Calculated properties

Compound; System; Method; Remark; ΔΦe, positive for increasing effective work function [eV]
Al on the Si sublattice in amorphous HfO2/amorphous SiO2 between TiN(001) electrodes with 1.7 excess O per square nanometre; 2.9 Å from the electrode's outer plane at interface 2 (with the amorphous SiO2), at a site bonded to 4 O, 8.6×10¹³ per cm²; PBEsol; "one site in one model; only its sign was checked against measurements"; 0.43
Hf on Mo's site in a stack of monoclinic HfO2(010) between Mo(110) electrodes with 5.6 more O per nm²; electrode termination layer at interface 1, bonded to 9 Mo and 2 O atoms, sheet density 9.4×10¹³/cm²; PBEsol; "one site in one model; only its sign was checked against measurements"; 0.01